Calculated properties

Calculations on a single W adatom on Mo(110) with Ir in a quarter of its top layer with r²SCAN+rVV10 (remark: the added element's arrangement is assumed) yield a nearest-neighbor Mo distance at the saddle point of the minimum-barrier hop of 2.31 Å, a Δz from the clean surface's topmost atom, at the saddle point of the hop with the lowest activation energy of 1.75 Å, a Bader charge at the transition state for the most favourable hop of -0.04 e and an abs(ms) of the adatom from Hirshfeld partitioning, saddle point of the lowest-barrier hop of 0.00 Bohr magnetons.